Q: What does r²SCAN+rVV10//rev-vdW-DF2 give for the reaction Rh(cod)(Cp)* → Rh(cyclo[CH2CH2CHCHCH2CHCHCH])(Cp)* + H* on Rh(211) precovered with 7.9 O per nm² (1.78 nm² cell, cod: 1,5-cyclooctadiene) (remark: the same calculation in rev-vdW-DF2 missed its lab check on clean surfaces' barriers; the surface itself rearranges; the layer rearranges into a higher form than its reference, and a lower one may exist; an adsorbate's ring lies on the surface, and has nearly left its metal; the barrier may be too high, as the path starts above the reactants' lowest state; the slab's lower magnetic state isn't used)?
A: The forward activation barrier from the adsorbed reactant is 1.07 eV.